{"formula": "ZnWO4", "sg": "P2/c", "xc": "r2SCAN+rVV10", "heat of formation [eV/atom]": -2.18, "observed": "formation enthalpy -1273.8 kJ/mol (monoclinic, 298 K)"}
{"formula": "ZnAu2RhO4", "sg": "P2/m, #10", "xc": "r²SCAN", "energy above the convex hull of competing phases [meV atom⁻¹]": -11, "density of states at the Fermi level [per eV per atom]": 0.56}